Calculated properties

[a fit to the RPA's screening (on r²SCAN's bands)] Ba2NBr (R-3m): screening wave vector = 1.23 Å⁻¹
[a fit to the RPA's screening (on r²SCAN's bands)] chalcopyrite AIS: screening wave vector = 1.23 Å⁻¹
[a fit to the RPA's screening (on r²SCAN's bands)] MgBrCl (P21/c): screening wave vector = 1.27 Å⁻¹
[a fit to the RPA's screening (on r²SCAN's bands)] Ga2SeS2 (Imm2): screening wave vector = 1.24 Å⁻¹
[a fit to the RPA's screening (on r²SCAN's bands)] KReO4 (I41/a): screening wave vector = 1.36 Å⁻¹
[a fit to the RPA's screening (on r²SCAN's bands)] potassium tin tribromide (R3c): screening wave vector = 1.09 Å⁻¹
[a fit to the RPA's screening (on r²SCAN's bands)] CaSrSi (Pnma): screening wave vector = 1.14 Å⁻¹
[a fit to the RPA's screening (on r²SCAN's bands)] AlLuB2O6 (C2/c): screening wave vector = 1.55 Å⁻¹